Computed values

Formula  Space group  Theory  Magnetic moment [Bohr magnetons per atom]
Bi₂SiO₅  Aem2  r²SCAN  0.00
Rb₂Po₂O₅  Pba2  PBE0  0.00